DFT results

Ag in place of one Ta atom 3.3 Å below the Si-terminated TaSi2(10-12) surface by RPBE on rescaled rev-vdW-DF2 geometries (remark: the same calculation in rev-vdW-DF2 missed its lab check on pure metals) → substitution energy E$_{sub}$ (Ag on the Ta site, elemental solid reference states) 3.29 eV, impurity segregation energy, E(this site) − E(same site type 4.2 Å deep) -0.41 eV
uncharged aqueous species [WF$_4$(OH)(H$_2$O)], six-coordinate octahedral, total spin 1/2 by B3LYP-D4/C-PCM with no outer waters → length of the O–H bond to the most positive H atom 0.970 Å, ZPE 120.0 kJ/mol, ligancy of W 6
amorphous In-Ga-Zn oxide (In:Ga:Zn = 1:1:2), O atom (bonded to 1 In and 3 Zn; 3.68 Å from the defect) at interstitial H (charge -1; as a hydroxyl; nearest metals In at 2.5 Å, In at 2.6 Å, Zn at 2.6 Å, Zn at 2.8 Å and In at 2.9 Å) by r2SCAN (remark: not checked against measurements; a learned potential made the glass; metals trap two of the electrons, and in HSE06 such forms are almost never as stable as charge +1; without the cell's charged background, about 0.2 eV higher per unit of positive charge; with the core hole its sign may differ) → initial-state ΔBE(O 1s) vs. the O mean in the defect-free film -0.14 eV, O 1s binding energy shift in the initial-state approximation, relative to the same atom without the defect 0.04 eV
Mo$_3$Si (space group Pm-3n, No. 223), freestanding NW (wire axis ∥ [111], D = 0.42 nm), 8-atom Mo$_6$Si$_2$ repeat unit by r2SCAN (remark: this method missed its lab check on elements' work functions; partly reconstructed from the ideal cut; counted from a Fermi level inside its gap) → electron work function 3.92 eV
H$_2$O* → OH* + H* on Ru(0001) by optB88-vdW//rev-vdW-DF2 (remark: the same calculation in rev-vdW-DF2 missed its lab check) → E$_a$ from the adsorbed reactant 0.84 eV, transition-state energy relative to the gas-phase reactant 0.23 eV
clean rutile SnO$_2$(110) surface, reaction Sn* + 4 Hhfac(g) → Sn vacancy holding 4 H + Sn(hfac)4(g) at a top Sn atom (originally bonded to 5 O), in-plane supercell area: 1.29 nm2 by ωB97M-V//r2SCAN+rVV10 (remark: r2SCAN+rVV10 missed its lab check on which materials etch; sensitive to the slab's thickness) → overall energy of reaction per atom etched -2.00 eV
graphite cut parallel to the (0001) plane, one impact of a neutral 5 eV Ar atom, impact at 45° to the surface normal on a slab at 0 K, incoming line at perpendicular distances of 1.42 and 0.43 Å from two uppermost C atoms, depth positive below the highest host atom and negative above by r2SCAN molecular dynamics (remark: one trajectory, not a mean) → projectile nearest-neighbour distance after 98.8 fs 3.10 Å, projectile nearest-neighbour distance after 117 fs 3.43 Å, projectile nearest-neighbour distance after 135.2 fs 3.61 Å, projectile nearest-neighbour distance after 153.3 fs 3.67 Å, projectile nearest-neighbour distance after 171.5 fs 3.83 Å
Al$_2$O$_3$ (space group R-3c, No. 167), glide on (0001) with slip vector 1/3[11-20], interplanar spacing 0.48 Å at the slip plane by LDA on r2SCAN geometries (remark: not checked against measurements) → unstable stacking-fault energy, relaxed only along the normal 4336 mJ/m²
V_O near the Al$_2$O$_3$/4H-SiC(0001) interface, 1.8 Å into the amorphous Al2O3 from interface 2, the C face, (000-1), of 4H-SiC against Al2O3, at a site bonded to 3 Al, Fermi level at the VBM of 4H-SiC, against O2 molecules by HISS (remark: one site in one model; not checked against measurements) → defect formation energy in charge state +1 4.92 eV, defect formation energy in charge state 0 6.61 eV, defect formation energy in charge state -1 9.35 eV
gaseous ClO2F, name: fluorodioxochlorine by r2SCAN-D4//ωB97X-D3(BJ) (remark: not checked against measurements) → ionization energy without geometry relaxation 12.64 eV, adiabatic IE to a weakly bound cationic complex of fragments 12.64 eV, electron affinity (vertical) 0.12 eV, adiabatic electron affinity (anion strongly elongated) 2.37 eV, VDE of the anion (substantial bond elongation) 3.60 eV
amorphous multicomponent oxide with In, Ga and Zn cations in a mole ratio of 3:1:1, O atom (neighbours Ga at 1.83 Å (which has 3 O), In at 2.10 Å (6 O), In at 2.21 Å (5 O); 3.01 Å from the defect) at an O vacancy (charge +1; the missing O was bonded to 2 In, 1 Ga and 1 Zn; nearest metals Ga at 1.6 Å, In at 2.2 Å, In at 2.3 Å, Zn at 2.6 Å and Ga at 3.2 Å) by HSE06 on r2SCAN geometries (remark: a learned potential made the glass; the structure isn't a minimum in HSE06; it may ionize in a larger cell; this form is never the stable one in HSE06) → s-channel spin population in the atom's projector augmented-wave sphere 0.005 electrons, p component of the local spin magnetization in the PAW sphere 0.041 electrons
wurtzite AlN (space group P6$_3$mc, No. 186), interstitial H (H$_\text{i}$), net magnetization 0 μB (q = +1), 1 μB (q = 0), metastable geometry for q = 0 by HSE06 (remark: one charge is never the lowest (negative U)) → ΔQ (+1/0) 2.65 amu^½ Å, maximum atomic displacement between charge states +1 and 0 0.37 Å
OH-terminated amorphous HfO$_2$ (6.7 OH nm⁻²), 1-hexyne adsorbed, 1.19 nm² periodic slab model by ωB97M-V//r2SCAN+rVV10 (remark: not checked against measurements; one patch of a glass that a learned potential made) → ΔE$_{ads}$ for the molecularly adsorbed state (negative = stable) -1.05 eV
amorphous multicomponent oxide with In, Ga and Zn cations in a mole ratio of 5:1:6, Zn atom (neighbours O at 1.96, 1.97, 2.14, 2.14 and 2.15 Å; nearest metal Zn at 2.85 Å; 4.08 Å from the defect) at interstitial H (charge 0; as H on metal; nearest metals Zn at 1.7 Å, Zn at 1.7 Å, In at 3.0 Å, Ga at 3.3 Å and Zn at 3.7 Å) by LAK on r2SCAN geometries (remark: a learned potential made the glass; the structure isn't a minimum in HSE06; the isotropic part lacks core polarization; this form is never the stable one in HSE06) → Fermi contact term a$_{iso}$ for ⁶⁷Zn -12.9 MHz, ⁶⁷Zn hyperfine coupling A$_{xx}$ (smallest-magnitude principal value) -9.8 MHz, ⁶⁷Zn hyperfine coupling A$_{yy}$ (intermediate-magnitude principal value) -12.3 MHz, ⁶⁷Zn hyperfine principal value (largest in magnitude) -16.6 MHz
the gas-phase dissociation Ru(C6H6)(cod) → Ru(cod) + C6H6, cod: 1,5-cyclooctadiene by ωB97M-V//ωB97X-D3(BJ) (remark: not checked against measurements) → 0 K bond dissociation energy 2.50 eV
clean (100) surface of TiN, Mo(C6H6)2 adsorbed on a full inhibitor layer of butanethiol (bound by BuSH → C4H9S* + ½ H2; 5.6 per nm²), 1.78 nm² periodic slab model by rev-vdW-DF2//r2SCAN+rVV10 (remark: not checked against measurements; a structure isn't fully relaxed; its electronic state is in doubt; the reference layer relaxed to a lower form) → ΔE$_{ads}$ for the molecularly adsorbed state (negative = stable) -0.31 eV
As dangling bond (backed by one Al, one Ga and one In) with added OH near the interface of Al2O3 on As-terminated In0.5Ga0.5As(001), 0.8 Å from interface 2 on the In$_{0.5}$Ga$_{0.5}$As side, bottom As-terminated In$_{0.5}$Ga$_{0.5}$As(001) surface in contact with Al$_2$O$_3$ by HSE06 (remark: one site in one model; the carrier is trapped on other atoms nearby; the site was built around H, so may be tight; a lower structure may be missing; the passivant also bonds to other atoms; a nearby site is lower; a lower state of another sort isn't counted; not checked against measurements) → binding energy with respect to a gas-phase OH radical, positive when bound, with charge q = 0 before and after 3.28 eV
isolated neutral Cd–Cd atom pair, state: lowest found, energy reference: free atoms by scalar-relativistic r2SCAN (remark: not checked against measurements) → interatomic potential at 2.4 Å 0.798 eV, interatomic potential at 2.6 Å 0.287 eV, interatomic potential at 2.8 Å 0.056 eV, interatomic potential at 3 Å -0.041 eV
neutral Se atom interacting with a neutral Nb atom in vacuum, in the lowest electronic state located by scalar-relativistic r2SCAN → highest occupied one-electron energy level at an internuclear separation of 1.3 Å -3.36 eV, highest occupied one-electron energy level at an internuclear separation of 1.4 Å -3.97 eV, highest occupied one-electron energy level at an internuclear separation of 1.5 Å -4.03 eV, highest occupied one-electron energy level at an internuclear separation of 1.6 Å -3.89 eV, highest occupied one-electron energy level at an internuclear separation of 1.8 Å -3.93 eV, highest occupied one-electron energy level at an internuclear separation of 2 Å -4.18 eV
splitting of surface-bound CHNH$_2$ into surface-bound CNH$_2$ and one hydrogen adatom on the nickel/silicon-terminated (010) face of NiSi (b the shortest axis, c the longest) by RPBE//rev-vdW-DF2 (remark: not checked against measurements) → surface reaction energy ΔE, each adsorbate in its own cell 0.34 eV
bare W(110) surface, reaction EtOH → C2H5O* + H* (by C-H scission; EtOH = ethanol), 1.13 nm² periodic slab model by optB88-vdW//r2SCAN+rVV10 (remark: r2SCAN+rVV10 missed its lab check on barriers) → activation barrier from the adsorbed state 0.78 eV, E$_{TS}$ − E(separated reactants) -0.22 eV
single Ru adatom on I-covered Rh(111) (θ_I = 0.25 ML) by transition-state theory on RPBE (remark: not checked against measurements; the adatom is metastable, as it's lower once it enters or rearranges the surface; functionals disagree on its spin; the added element's arrangement is assumed; the prefactor is assumed, and may be tenfold off) → single-path hopping rate in the most favorable direction at 25 °C 2.2e+06 s⁻¹, single-path hopping rate in the most favorable direction at 100 °C 5.4e+07 s⁻¹, single-path hopping rate in the most favorable direction at 250 °C 2.3e+09 s⁻¹, single-path hopping rate in the most favorable direction at 400 °C 1.9e+10 s⁻¹
Si$_{0.5}$Ge$_{0.5}$(100)-(2×1) with H-capped dimers (one H per dimer atom) and adsorbed MoF$_6$, molecular adsorption, coverage 0.82 nm⁻² by r2SCAN+rVV10 (remark: the gap nearly closes, so it's sensitive to the cell and method; one random arrangement of the alloy; at best metastable, as a reacted form is lower in r2SCAN+rVV10) → E$_{def}$,surf 0.02 eV, adsorbate preparation energy 0.10 eV, interaction energy (E$_{int}$) of the distorted fragments, adsorbate and surface -0.73 eV, nonlocal dispersion contribution to the adsorption energy -0.26 eV
HF on clean NiO(100), molecular adsorption, coverage 0.73 nm⁻² by RPBE-D3//r2SCAN+rVV10 (remark: not checked against measurements; no Hubbard U; at best metastable, as a reacted form is lower in r2SCAN+rVV10) → adsorption energy (negative if bound) -0.45 eV
(001)-oriented ferroelectric PbTiO$_3$ film (P4mm) sandwiched between short-circuited rhodium-terminated RhAl(001) electrodes, 17 cation planes with TiO$_2$ outermost, RhAl (structure type CsCl) strained to the film's in-plane cell, sharp-interface monodomain model by PBEsol with a finer k-mesh on r2SCAN+rVV10 geometries (remark: the same calculation in HSE06 missed its lab check; the electrode is strained by up to 7.8%; carriers spilled into the film in r2SCAN+rVV10, so barriers and fields reflect a pinned band edge, not the interface) → n-type Schottky barrier with polarisation pointing away from the interface 0.68 eV, Schottky barrier for electrons Φ$_{Bn}$ (P toward the contact) -0.24 eV, φ$_{Bp}$ at the interface where P points from the electrode into the film 0.97 eV, Schottky barrier for holes Φ$_{Bp}$ (P toward the contact) 1.89 eV
ZrO$_2$ in the monoclinic P21/c phase, in-plane lattice fixed to the polar phase's (001) plane at 0% biaxial strain, most stable orientation of this phase by r2SCAN+rVV10 → ρ 5.889 g/cc, effective polar vibrational mode frequency 350 cm^-1
surface step Ir(CH$_2$CHCH$_2$)$_2$* + O* → Ir(CH$_2$CHCH$_2$)(CH$_2$CHCH)* + OH* on the (211) face of iridium by harmonic transition-state theory on optB88-vdW//rev-vdW-DF2 (remark: the same calculation in rev-vdW-DF2 missed its lab check on barriers) → base-10 logarithm of the per-site forward rate constant in s⁻¹ at 200 °C and unit coverages -2.7, base-10 logarithm of the per-site forward rate constant in s⁻¹ at 300 °C and unit coverages -0.1, base-10 logarithm of the per-site forward rate constant in s⁻¹ at 400 °C and unit coverages 1.8, 300 °C reverse rate constant per site at unit coverages, log10(k/s⁻¹) -0.1
amorphous InGaZnO$_4$ with a surface OH density of 6.9 nm⁻², surface O atom (bonded to Ga and Zn, and to Ga of the adsorbate; 0.6 Å below the adsorbate-free surface's top heavy atom) beside reacted GaMe3 (split into C2H6Ga (on O) and CH3 (on Ga)), at a coverage of 0.86/nm² by PBEsol ΔSCF on r2SCAN+rVV10 geometries (remark: its lab check passed, but had no case like this; one small patch, and a learned potential made the glass; the surface is metastable, as it has a lower form; other products may be lower) → BE(O 1s) relative to E$_{vac}$ of the surface prior to adsorption (single-line experimental calibration) 535.27 eV, oxygen 1s core-electron binding energy shift (ΔCEBE) from the same level in the substrate 0.62 eV
layered hexagonal (held flat) GaN with Sc on 20.8% of the cation sites, stress-free, one quasi-random Ga38Sc10N48 cell by r2SCAN+rVV10 → Ga effective coordination number 3.9, mean Ga bond length 1.978 Å, Sc effective coordination number 4.6, mean Sc bond length 2.113 Å, N effective coordination number 4.0, mean N bond length 2.003 Å
gas-phase dissociative electron attachment e⁻ + TiCl3(acac) → TiCl2(acac)⁻ + Cl, acac: acetylacetonato by PBE0-D3(BJ)//ωB97X-D3(BJ) (remark: not checked against measurements; a ground state's spin is unsure) → thermodynamic threshold energy at 0 K 1.52 eV
wet-chemical oxidation of the Ge-H bond in GeH(GeH$_3$)$_2$-H (cluster model for Ge) with an aqueous H$_2$SO$_5$ solution, 3 more explicit waters, c(etchant) = 1 mol/L, etchant preassembled, oxidation in one step by PBE0-D3(BJ)/SMD//B3LYP-D4 (remark: this method missed its lab check) → Gibbs free energy of the reactant complex relative to the separated reactants at 25 °C 24.0 kJ/mol, Gibbs energy of activation Δ‡G at 25 °C referenced to the separated reactants (Ge–O and H–O bond making, Ge–H and O–O bond breaking) 90.5 kJ/mol, G$_{rel}$ of the product complex (25 °C, reference: infinitely separated reactants) -367.6 kJ/mol
pristine Mo(110), C atom (bonded to H, O and C, and to 2 Mo of the surface) of intact adsorbed MeCHO, at a coverage of 0.89/nm² by RPBE ΔSCF on r2SCAN+rVV10 geometries → C 1s core-electron binding energy (CEBE) from E$_F$ on a scale anchored to one measured line 285.49 eV